Simulation summary

WVC2 [P63/mmc] was studied in DFT (r2SCAN), where its density equals 10.78 g/cm³, its cohesive energy equals 7.19 eV/atom and its states at Fermi level equals 0.214 per eV per atom. Within DFT (r2SCAN), IrRaF6 [R-3] is found to have a density of 7.31 g/cm³, an energy above competing phases of -137 meV/atom and a cohesive energy of 4.44 eV/atom. Within r2SCAN+U, FeMn2Cl6 [P-421m] is found to have a density of 3.11 g/cm³ and an energy above competing phases of 24 meV/atom. Within DFT (r2SCAN), PtSr [Fd-3m] is found to have a density of 10.34 g/cm³, an energy above competing phases of 451 meV/atom, a cohesive energy of 4.19 eV/atom and a states at Fermi level of 0.53 per eV per atom.